{"formula": "low-density amorphous InGaZnO₄ (5.53 g/cm³)", "case": "Zn atom (bonded to 4 O; 3.32 Å from the defect) at an O vacancy holding two H (charge 0; as two H on metals; the missing O was bonded to 1 Ga and 2 Zn; nearest metals Zn at 1.7 Å, Ga at 2.2 Å, Zn at 2.6 Å, Zn at 3.3 Å and Ga at 3.7 Å)", "xc": "HSE06 on r2SCAN geometries", "remark": "such values missed their lab check; a learned potential made the glass; includes a lasting rearrangement of the glass", "C_Q (e²qQ/h) of ⁶⁷Zn [MHz]": 28.7}